{"formula": "atomic Cl adsorbed on Si-terminated CoSi2(111) precovered with 10.8 O per nm²", "case": "1.12 nm² cell", "xc": "rev-vdW-DF2", "remark": "the surface itself rearranges; the layer rearranges into a lower form than its reference; the layer has a lower arrangement that the search missed; may include a further rebuilding of the surface", "shortest bond from adsorbate Cl to surface Si [Å]": 2.08}
{"formula": "atom of chlorine bound to the Si-terminated (112) face of tetragonal MoSi2 already covered with 4.8 extra silicon atoms per square nanometer", "case": "A = 1.24 nm²", "xc": "rev-vdW-DF2", "remark": "an adsorbed state may be short-lived", "shortest bond from adsorbate Cl to surface Si [Å]": 2.12}
{"formula": "HCl adsorbed at bare 4H-SiC (11-20)", "case": "non-dissociative adsorption, θ = 0.93 nm⁻²", "xc": "r2SCAN+rVV10", "remark": "at best metastable, as a reacted form is lower in r2SCAN+rVV10", "shortest bond from adsorbate Cl to surface Si [Å]": 2.49, "largest change in Cl-H bond length on adsorption [Å]": 0.016}
{"formula": "SiMe2Cl2 adsorbed on bare Si(100), with buckled dimers (p(2×2))", "case": "non-dissociative adsorption, θ = 0.85 nm⁻²", "xc": "r2SCAN+rVV10", "remark": "at best metastable, as a reacted form is lower in r2SCAN+rVV10", "shortest bond from adsorbate Cl to surface Si [Å]": 2.50, "largest change in Si-Cl bond length on adsorption [Å]": 0.083, "largest change in Si-C bond length on adsorption [Å]": -0.011}